Calculated properties

Compound & System & Functional & Remark & Frozen-atom removal energy (to take neutral H far away with every atom frozen) [eV] \\
\hline
Si(111), with one OH on each top Si atom & recoil ejection of H from the surface, H coordinated to 1 O of the surface, topmost atom 0.01 Å higher, H kicked straight out along the normal, lateral cell area 1.15 nm², 0 K & r2SCAN+rVV10 on r2SCAN geometries & the same calculation in r2SCAN missed its lab check on differences between elements' cohesive energies & 4.54 \\